DFT results

Calculations on MgZnSe2 (space group P63mc) with PBEsol+D3(BJ) yield a formation enthalpy of -0.84 eV/atom.